First-principles data

Within r²SCAN, tetragonal Sc4ZrAu5 in #83 is found to have a lead of parallel spins over the best other order of -5 meV per magnetic atom. tetragonal ScMnCo4Al2 in #123 was studied in r²SCAN, where its lead of parallel spins over the best other order equals -15 meV per magnetic atom. Within r²SCAN, CeTiN2 in Pnma (remark: the magnetic order is undecided) is found to have a lead of parallel spins over the best other order of 1 meV per magnetic atom. wolframite-type iron(II) tungstate was studied in r²SCAN, where its lead of parallel spins over the best other order equals -18 meV per magnetic atom. monoclinic Er3Ni2Sb3O14 in #5 was studied in r2SCAN+U (remark: 4f moments left out), where its lead of parallel spins over the best other order equals -1.8 meV per magnetic atom. Within r2SCAN+U, Li3Ag4Fe2Cr3O16 in Cm (remark: the magnetic order is undecided) is found to have a lead of parallel spins over the best other order of -152 meV per magnetic atom. Within r2SCAN+U, rhombohedral YbCuO2 in #166 (remark: the magnetic order is undecided) is found to have a lead of parallel spins over the best other order of 0.0 meV per magnetic atom. CsTlNi2Cr3O12 in P213 was studied in r2SCAN+U (remark: the magnetic order is undecided), where its lead of parallel spins over the best other order equals -1 meV per magnetic atom.